Computed values

At the HSE06 hybrid DFT level, Lu on Hf's site next to Ti on Hf's site in monoclinic HfO2 in P21/c (charge 0, spin 1/2, about C1 symmetry, nucleus: O with 1 Ti at 1.82 Å, 1 Hf at 2.19 Å and 1 Lu at 2.24 Å, 2.58 Å from the atom with the most spin) (remark: the sign means little, as η is near 1) shows a quadrupole coupling eQVzz/h of ¹⁷O of -2.03 MHz and a field-gradient asymmetry η of 0.95.
At the r2SCAN+rVV10 on rescaled rev-vdW-DF2 geometries level, subsurface O interstitial in Si/Ti-terminated C54-TiSi2(131) (axes chosen so that a < b < c, 1.4 oxygen atoms per square nanometre, most stable site down to 2.15 Å below the surface) (remark: the same calculation in rev-vdW-DF2 missed its lab check on pure metals; run without spin, though it may be magnetic) shows an absorption energy (O taken from gaseous H2O minus H2, negative if exothermic) of 0.29 eV and an energy relative to O on the surface of 2.32 eV.
According to HSE06 hybrid DFT, the complex formed by a silicon-on-aluminum substitution and a lanthanum-on-aluminum substitution in sapphire (aluminium oxide) (charge 0, spin 1/2, about C1 symmetry, nucleus: O with 1 Si at 1.71 Å, 2 Al at 1.83 to 1.93 Å and 1 La at 2.55 Å, 1.71 Å from the atom with the most spin) (remark: this charge is never the stable one) has an isotropic ¹⁷O hyperfine coupling a of -121 MHz, an axial ¹⁷O hyperfine coupling b (A∥ = a + 2b) of -12.4 MHz, a net spin on the atom (in its Voronoi cell) of 0.083 electrons, a net s spin on the atom (in its PAW sphere) of 0.013 electrons and a net p spin on the atom (in its PAW sphere) of 0.054 electrons.
At the r2SCAN meta-GGA level, IrAl3 in P6_3/mmc (Na3As prototype, [10-10] tensile loading, all other stresses zero) shows a transverse strain (along [-12-10], at 13.1% tensile strain) of -5.8 %, a transverse strain (along [-12-10], at 13.4% tensile strain) of -6.4 %, a transverse strain (along [-12-10], at 13.8% tensile strain) of -6.8 % and a transverse strain (along [-12-10], at 15% tensile strain) of -8.8 %.
At the r2SCAN ΔSCF level, an O atom (neighbours Ga at 1.88 Å (which has 4 O), Ga at 2.09 Å (5 O), In at 2.15 Å (5 O)) in amorphous In-Ga-Zn oxide (In:Ga:Zn = 3:1:1) (defect-free, quenched sample 6) (remark: not checked against measurements; a learned potential made the glass) shows a core-level O 1s binding-energy shift (relative to its element's mean in the defect-free film) of -0.33 eV.
At the r2SCAN+rVV10 level, polar o-ZrO2 co-doped on the cation sublattice with Y (6.25%) and Mo (3.12%) (zero stress, one Zr29Y2MoO64 SQS supercell, coherent switching path through the t-phase) shows a volume per cation site (at the transition state) of 34.33 Å³ and a calculated band gap (at the transition state) of 2.47 eV.
According to PBEsol ΔSCF on r2SCAN+rVV10 geometries, a surface Si atom (bonded to 2 Si, and to O of the adsorbate; 0.3 Å above the adsorbate-free surface's top heavy atom) beside intact adsorbed acetic acid on clean Si(111)-(2×2) adatom–rest-atom surface (at a coverage of 0.65/nm²) (remark: the real surface's full reconstruction is left out; at best metastable, as a reacted form is lower; a bond of the surface opens) has a core-level Si 2p3/2 binding energy (from the vacuum level of the adsorbate-free surface, calibrated to one measured line) of 104.75 eV and a core-level Si 2p3/2 binding-energy shift (relative to the substrate's own line) of 0.52 eV.
According to r2SCAN on HSE06 geometries, a cobalt-on-zirconium substitution in monoclinic zirconium oxide in P2_1/c (charge -2, spin 3/2, about C1 symmetry, nucleus: Co with 6 O at 2.06 to 2.32 Å, part of the defect and with the most spin) (remark: not checked against measurements) has a quadrupole coupling eQVzz/h of ⁵⁹Co of 58.9 MHz.
At the r2SCAN+rVV10 level, anatase TiO2(101) fluorinated to 5.2 terminal and 5.2 bridging F per nm², following replacement of 0.9 O per nm² with 2 F apiece (A = 1.16 nm² per surface cell) (remark: a rebuilt layer, which a real surface needn't reach) shows a mean Bader charge before the modification (surface Ti bonded to 1 F of the added atoms) of 2.38 e, a mean Bader charge after the modification (surface Ti bonded to 1 F of the added atoms) of 2.37 e, a mean length of the intact back bonds to F, O before the modification (surface Ti bonded to 1 F of the added atoms) of 1.944 Å and a mean length of the intact back bonds to F, O after the modification (surface Ti bonded to 1 F of the added atoms) of 1.952 Å.
At the PBEsol on r2SCAN geometries level, rhodium diffusion via vacancies in Ni2Al3 in P-3m1 (Al-site species + V_Al pair, chemical-potential range cut off by elemental precipitation or spontaneous vacancies, stability against other compounds not imposed) (remark: the same calculation in r2SCAN missed its lab check; diffusion in real samples may be far faster) shows an activation energy of diffusion with equilibrium vacancies (Ni-rich) of 3.06 eV and an activation energy of diffusion with equilibrium vacancies (Al-rich) of 4.10 eV.
According to r2SCAN+rVV10//rev-vdW-DF2, the reaction WOF4* → WOF3* + F* on Si-terminated tetragonal WSi2(112) precovered with 18.5 W per nm² (1.24 nm² cell) (remark: the same calculation in rev-vdW-DF2 missed its lab check on clean surfaces' barriers; the layer is metastable; only an estimate, as no saddle converged; it binds differently on the clean surface; the clean surface's value is doubtful) has an energy of the transition state less that on the clean surface, both relative to the gas of -5.50 eV.
According to r2SCAN meta-GGA, an ordered alloy with Al on 1 of 16 Ru sites in elemental ruthenium in P6_3/mmc (charge-neutral Ru15Al cell with P-6m2 symmetry, under [0001] uniaxial tensile stress, remaining stresses zero) (remark: run without spin, though a magnetic state lies lower at the highest stress) has a volume change (at 1% tensile strain) of 0.5 %, a volume change (at 2.5% tensile strain) of 1.3 %, a volume change (at 5% tensile strain) of 2.7 %, a volume change (at 7.5% tensile strain) of 4.3 %, a volume change (at 10% tensile strain) of 5.7 % and a volume change (at 12.5% tensile strain) of 7.1 %.
According to ωB97M-V/C-PCM//B3LYP-D4, the aqueous cleavage of the Si-O bond of Si(OSiH3)(CH3)2-OSiH3 (a cluster model of a low-k organosilicate) by F⁻ (3 further explicit waters, etchant at 1 mol/L, associative path) (remark: this method missed its lab check; the change with temperature is unreliable) has a log10 of the Eyring rate per bond in s⁻¹ (80 °C, 1 mol/L of etchant) of -0.9.
According to RPBE//r2SCAN+rVV10, the reaction N-H* + SiH2Me2 → N-SiHMe2* + H2 (first ligand exchange) on β-Si3N4(0001) with respective NH2 and NH surface densities of 6.0 and 6.0 nm⁻² (lateral cell size 1.50 nm²) (remark: r2SCAN+rVV10 missed its lab check on barriers) has an activation barrier (from the adsorbed state) of 1.88 eV, a transition-state energy (relative to the separated reactants) of 2.06 eV, a reverse barrier (from the adsorbed products) of 2.08 eV and an overall barrier (largest rise from any state to a later one, desorption included) of 2.06 eV.
At the PBEsol ΔSCF on r2SCAN+rVV10 geometries level, a surface Cu atom (bonded to 9 Cu, and to N of the adsorbate; 0.3 Å above the adsorbate-free surface's top heavy atom; one of 2 alike) beside intact adsorbed Hf(NEtMe)4 on bare Cu(111) (coverage 0.67 per nm²) (remark: its lab check passed, but had no case like this) shows a core-level Cu 2p3/2 binding energy (from the Fermi level, calibrated to one measured line) of 932.56 eV and a core-level Cu 2p3/2 binding-energy shift (relative to the substrate's own line) of -0.25 eV.
According to RPBE//rev-vdW-DF2, SiH2I2 on Si-terminated TaSi2(10-12) with a preadsorbed N(CH3)2 density of 3.9 × 10¹⁴ cm⁻² (lateral cell area: 1.53 nm²) (remark: the same calculation in rev-vdW-DF2 missed its lab check on clean surfaces; an adsorbed state may be short-lived; it may split as it lands; it binds differently on the clean surface) has a change in adsorption energy from the clean surface (positive if weaker) of 0.21 eV.
At the r2SCAN meta-GGA level, a Ga atom (bonded to 4 O; 3.83 Å from the defect) at interstitial H (charge +1; as a hydroxyl; nearest metals Ga at 2.4 Å, Ga at 2.7 Å, Ga at 3.1 Å, Ga at 3.3 Å and Ga at 3.3 Å) in amorphous Ga2O3 (remark: not checked against measurements; a learned potential made the glass; without the cell's charged background, about 0.2 eV higher per unit of positive charge; with the core hole its sign may differ) shows an initial-state Ga 1s binding-energy shift (relative to its element's mean in the defect-free film) of -0.59 eV and an initial-state Ga 1s binding-energy shift (relative to the same atom without the defect) of 0.01 eV.
According to HSE06 hybrid DFT, Ba on Si's site in Si2CN4 in Aea2 (remark: this charge state isn't settled) has a distance from the Ba atom to its nearest neighbour, N (charge +2) of 2.59 Å, a displacement of the Ba atom from the lattice site (charge +2) of 1.64 Å, a distance from the Ba atom to its nearest neighbour, N (charge +1) of 2.59 Å, a displacement of the Ba atom from the lattice site (charge +1) of 1.61 Å, a distance from the Ba atom to its nearest neighbour, N (charge 0) of 2.64 Å and a displacement of the Ba atom from the lattice site (charge 0) of 1.67 Å.
According to HSE06 ΔSCF on r2SCAN+rVV10 geometries, a Si atom (in H2ISi; bonded to 2 H and I, and to Cl of the surface) of reacted SiH2I2 (split into ClH2ISi (with Cl from the slab, with no bond to the surface) and I (on Ge)) on chlorine-passivated Si0.5Ge0.5(100)-2×1 surface (one Cl on each dimer atom) (at a coverage of 0.82/nm²) (remark: not checked against measurements; one random arrangement of the alloy; other products may be lower) has a core-level Si 2p3/2 binding-energy shift (relative to Si bonded to 2 H and 2 I in gaseous SiH2I2) of -0.73 eV.
At the rev-vdW-DF2 level, the reaction Cu(P(CH3)3)(acac)* → Cu(P(CH3)3)* + acac* on Al-terminated θ-CuAl2(001) precovered with 5.5 CH3 per nm² (1.83 nm² cell, acac: acetylacetonate) (remark: this method missed its lab check on clean surfaces' barriers; the surface itself rearranges; the layer rearranges into a higher form than its reference, and a lower one may exist; it may split as it lands; only an estimate, as no saddle converged) shows an activation barrier from the adsorbed reactant of 0.08 eV.
According to harmonic transition-state theory on optB88-vdW//rev-vdW-DF2, the reaction Al(C2H5)2(Cp)* → Al(C2H5)(Cp)* + C2H5* on Al/Cu-terminated η2-CuAl(001) (axes b < c < a) (remark: the same calculation in rev-vdW-DF2 missed its lab check on barriers) has a log10 of the backward rate constant in s⁻¹ (300 °C, per site at unit coverages) of 8.3 and a log10 of the reaction probability per collision from the gas (300 °C) of 0.0.
At the DD-PBE0 on HSE06 geometries level, Ti on Si's site next to interstitial C in 4H-SiC in P63mc (4H polytype, charge -1, spin 1/2, on the quasi-cubic site of Si, about Cs symmetry) shows a net spin on all the C atoms of 0.67 electrons, a net spin on all the Si atoms of 0.19 electrons and a net spin on all the Ti atoms of 0.14 electrons.
At the GGA-PBEsol level, nickel monoaluminide in Pm-3m (tensile axis ∥ [210], all other σ_ij = 0) shows a true tensile stress (at 15% tensile strain) of 12.6 GPa, a true tensile stress (at 17.5% tensile strain) of 14.1 GPa, a true tensile stress (at 20% tensile strain) of 15.4 GPa, a true tensile stress (at 22.5% tensile strain) of 17.3 GPa, a true tensile stress (at 25% tensile strain) of 19.0 GPa and a true tensile stress (at 27.5% tensile strain) of 20.9 GPa.
According to ωB97M-V/SMD//B3LYP-D4, the first transition state in the aqueous oxidation of the Si-Si bond of Si(OH)F-Si on an edge of a ten-atom cage cut from silicon and capped with H, as on a (100) face (a cluster model of silicon) by H2SO5 (3 further explicit waters, etchant at 1 mol/L, its parts already together, multistep oxidation; at this point: Si-O forms and H transfer) has a Si-Si Wiberg bond order (bond to the leaving group) of 0.89, an intrinsic atomic orbital charge on the central Si of 1.15 e, an intrinsic atomic orbital charge on the leaving Si of -0.03 e and a Si-O Wiberg bond order (forming bond) of 0.33.
According to harmonic transition-state theory on optB88-vdW//rev-vdW-DF2, the reaction Ir(MeCp)(cod)* → Ir(MeCp)* + cod* on Ir(111) precovered with 3.7 NH per nm² (1.61 nm² cell, cod: 1,5-cyclooctadiene) (remark: the same calculation in rev-vdW-DF2 missed its lab check on clean surfaces' barriers; the layer has a lower arrangement that the search missed; the layer rearranges into a higher form than its reference, and a lower one may exist; the search may have missed a lower arrangement of the layer; the path may rise further; only an estimate, as no saddle converged; may be too fast, as any rise to the separated fragments isn't counted) has a log10 of the forward rate constant in s⁻¹ (200 °C) of -12.5, a log10 of the forward rate constant in s⁻¹ (300 °C) of -7.9, a log10 of the forward rate constant in s⁻¹ (400 °C) of -4.6 and a log10 of the reaction probability per collision from the gas (300 °C, if the layer doesn't block it) of -15.0.
According to r2SCAN meta-GGA, an arsenic-on-tantalum substitution in Aurivillius-phase strontium bismuth tantalum oxide in Cmc2_1 has a distance from the As atom to its nearest neighbour, O (charge +1) of 1.79 Å, a displacement of the As atom from the lattice site (charge +1) of 0.19 Å, a distance from the As atom to its nearest neighbour, O (charge 0) of 1.78 Å, a displacement of the As atom from the lattice site (charge 0) of 0.09 Å, a distance from the As atom to its nearest neighbour, O (charge -2) of 1.80 Å and a displacement of the As atom from the lattice site (charge -2) of 0.21 Å.
At the r2SCAN-D4//ωB97X-D3(BJ) level, gaseous Cr(CO)4(PF3)⁺ (doublet, cation of: tetracarbonyl(trifluorophosphine)chromium) (remark: a ground state's spin is unsure) shows an electronic energy of the quartet relative to the doublet of 0.27 eV.
According to HSE06-D3(BJ)//r2SCAN+rVV10, the reaction Mg* + 2 F* + 2 THF(g) → Mg vacancy + MgF2(THF)2(g) at a top Mg atom (originally bonded to 5 F) on MgF2(110) (1.58 nm² cell) (remark: not checked against measurements) has an overall reaction energy per atom removed of 3.62 eV.
According to r2SCAN meta-GGA, a vanadium-on-titanium substitution in tetragonal barium titanium oxide in P4mm (remark: the perfect host is probably unstable at 0 K) has a distance from the V atom to its nearest neighbour, O (charge -2) of 2.05 Å and a displacement of the V atom from the lattice site (charge -2) of 0.12 Å.
At the rev-vdW-DF2 level, an adlayer of CH on Rh(100) (1.16 nm² cell) shows a mean formation energy per adsorbate (10.3 per nm², against CH4(g) and H2(g)) of 0.73 eV, a mean formation energy per adsorbate (12.0 per nm², against CH4(g) and H2(g)) of 0.92 eV and a mean formation energy per adsorbate (13.8 per nm², against CH4(g) and H2(g)) of 1.11 eV.
According to RPBE//r2SCAN+rVV10, a neutral Sn atom on C's site in H-covered diamond(001)-2×1 (1.01 nm² cell) (remark: r2SCAN+rVV10 missed its lab check; includes a rearrangement of the surface) has a segregation energy from the ninth atomic layer to the sixth atomic layer (negative if favourable) of -0.09 eV.
According to r2SCAN meta-GGA, P on Se's site in zinc-blende ZnSe in F-43m (in its lowest form at each charge) (remark: not checked against measurements) has an isotropic principal value of the elastic dipole (positive if it expands the crystal) (charge -1, Fermi level at the valence band top) of -2.3 eV.